DFT results

SCAN gives Mg$_2$Au$_2$AlGa (space group P-4m2) (remark: doubtful: it includes the strain energy of another functional's geometry) an E$_{mix}$ (ref. MgAuGa and MgAuAl, both F-43m) of -1.436 meV per atom.